Computed values

compound	system	functional	remark	ΔE$_B$(Si 2p) referenced to the mean E$_B$ inside the Si without the defect [eV]
SiO$_2$-on-silicon system with (110) substrate orientation	Si atom (bonded to 1 F at 1.57 Å and 3 O at 1.58 to 1.61 Å; bonded to the added F; 4.3 Å into the amorphous SiO2 from the interface) at a Si dangling bond (backed by three O) with added F (charge 0; 4.6 Å into the amorphous SiO2 from the interface) in a stack	r²SCAN ΔSCF on HSE06 geometries	atoms' shifts narrowly missed their lab check; one small model of the interface; the frozen core made Si's shifts 12% too large in test molecules; includes this model's interface dipole	4.13